orthorhombic GeS(100) on top of tetragonal AgInS2(110) by r2SCAN+rVV10 -> work per unit area to separate the interface into two free surfaces 0.358 J/m2, shortest film–substrate distance 2.56 Å, interfacial dipole energy -0.558 eV